First-principles data

At the rev-vdW-DF2 level, the dissociation of adsorbed NiF$_{2}$ into adsorbed NiF and F on Ni/Si-terminated NiSi(010) (b < a < c setting) shows a length of the breaking Ni-F bond in the transition state of 2.09 angstrom, a magnitude of the imaginary vibrational wavenumber at the saddle point, slab kept rigid of 66 cm⁻¹, a net Bader charge of the adsorbate at the transition state of -1.15 e and a zero-point energy correction to the forward activation energy of -0.01 eV.